{"formula": "3C-silicon carbide", "sg": "F-43m, no. 216", "case": "O–vacancy complex (OC–VSi), in its lowest form at each charge", "xc": "DD-r²SCAN", "remark": "the spin is unsure; not checked against measurements", "lowest eigenvalue of the elastic dipole tensor in charge state 0 (positive for lattice expansion) [eV]": -5.4, "intermediate eigenvalue of the elastic dipole tensor in charge state 0 (positive for lattice expansion) [eV]": -5.4, "maximum eigenvalue of the elastic dipole tensor Pij for q = 0 (positive = expansive) [eV]": 5.4}
{"formula": "CoAl (cobalt aluminide)", "sg": "Pm-3m, no. 221", "case": "in compression along [111], other stresses relaxed", "xc": "r2SCAN meta-GGA", "remark": "past the first instability in r2SCAN", "stored elastic energy at 18% strain in compression [meV atom⁻¹]": 796.0, "stored elastic energy at 20% strain in compression [meV atom⁻¹]": 1049.4, "stored elastic energy at 22% strain in compression [meV atom⁻¹]": 1356.0, "stored elastic energy at 24% strain in compression [meV atom⁻¹]": 1722.6, "stored elastic energy at 26% strain in compression [meV atom⁻¹]": 2157.9, "stored elastic energy at 28% strain in compression [meV atom⁻¹]": 2673.5}
{"formula": "inward C diffusion at the ε-TaN(10-11) surface with N termination", "case": "1.2 C atoms/nm², from its most stable site up to 2.15 Å deep to that 2.15 to 4.3 Å deep", "xc": "BEEF-vdW on rescaled rev-vdW-DF2 geometries", "remark": "not checked against measurements; a host atom moved far off its site; metastable, as a structure with a displaced host atom lies lower; the saddle leads to a state with a displaced host atom; not the effective barrier, as the route passes a lower minimum that would trap the atom", "transition-state energy relative to the initial state, excluding zero-point energy [eV]": 2.86}
{"formula": "amorphous In-Ga-Zn-O (In:Ga:Zn = 1:2:1)", "case": "O atom (neighbours Ga at 1.82 Å (which has 4 O), Ga at 1.88 Å (4 O), Zn at 2.03 Å (5 O); 3.13 Å from the defect) at an O vacancy (charge 0; the missing O was bonded to 2 Ga and 1 Zn; nearest metals Ga at 1.6 Å, Ga at 1.9 Å, Zn at 2.6 Å, Ga at 3.0 Å and Ga at 3.1 Å), 1 eV broadening, energy scale calibrated to ZnO's measured peak", "xc": "r²SCAN with a full core hole", "remark": "such values missed their lab check; a learned potential made the glass", "E_onset (O K-edge, σ = 0.25 Mb) [eV]": 532.36, "intensity-weighted mean energy of the O K-edge absorption (528–548 eV) [eV]": 538.67, "X-ray absorption peak energy Ep (O K edge, 1st of 2 peaks) [eV]": 534.0, "O K-edge XAS peak position (peak 2 of 2) [eV]": 537.8}
{"formula": "Ge on Si's site near the interface of SiO2 on Si0.5Ge0.5(001) strained to Si", "case": "1.2 Å into the amorphous SiO2 from interface 1, at a site bonded to 4 O, Fermi level at the VBM of Si0.5Ge0.5, against Ge and Si", "xc": "HISS", "remark": "one site in one model; not checked against measurements", "E^f (q = 0) [eV]": 3.89}
{"formula": "atomic I adsorbed on Si-terminated IrSi(011) (axes b < a < c) precovered with 5.1 F per nm²", "case": "1.57 nm² cell", "xc": "rev-vdW-DF2", "Bader charge on the adsorbate (net) [e]": 0.07, "adsorption-induced work function shift Δφ [eV]": -0.24, "harmonic ν_max of the adsorbate [cm-1]": 133}
{"formula": "zinc-blende InP", "sg": "F-43m", "case": "interstitial Au, charge +1, no free-carrier scattering", "xc": "HSE06 (partly with r²SCAN force constants) + T-matrix and Boltzmann transport", "remark": "the same calculation in r2SCAN missed its lab check on dopants that give free carriers; the defect's scattering is probably a little low; rough, as it's largely extrapolated to long waves; rough, as an atom is too loosely held to be harmonic", "κph (T = 300 K, n_def = 1 × 10²¹ cm⁻³) [W/m-K]": 5.96}
{"formula": "a single S adatom on bare TiN(111), ending in Ti", "xc": "rev-vdW-DF2", "remark": "not checked against measurements; the program warned about an electronic state", "adatom binding energy relative to the free atom (negative = bound) [eV]": -6.902}